Calculated properties

[DFT (PBEsol)] Cd6SSe2Te3 in Pm: bulk modulus = 47 GPa
[r2SCAN meta-GGA] rhombohedral Ag2InSnSb2 in No. 160: bulk modulus = 63 GPa
[MEAM (force field)] MnNi4 in Immm: bulk modulus = 179 GPa
[PET-OMAD-S+D3(BJ) (machine-learned potential)] monoclinic ZrTi2Se3H3I3 in No. 8: bulk modulus = 55 GPa
[MACE-MPA-0 (machine-learned potential)] rhombohedral MgCdZn5O7 in No. 160: bulk modulus = 118 GPa
[PET-MAD-S 1.6 (machine-learned potential)] rhombohedral ordered Mg2NBr0.5I0.5 in No. 166: bulk modulus = 73 GPa
[PET-MAD-S 1.6 (machine-learned potential)] tetragonal BaScZn in No. 123: bulk modulus = 32 GPa
[HISS+SOC] orthorhombic Ra3CaO4 in No. 65: bulk modulus = 77 GPa
[DFT (PBEsol)] TaNb2Sn3Se6 in P-62m: bulk modulus = 70 GPa
[HSE12] Pb4Si3C in P3m1: bulk modulus = 57 GPa
[HISS] CaCd2ZnS4 in R3m (remark: doubtful: the cell is unstable against strain in DFT): bulk modulus = 59 GPa
[PET-OMat-S (machine-learned potential)] orthorhombic Rh3Pd3Zn3InGa2 in No. 35: bulk modulus = 148 GPa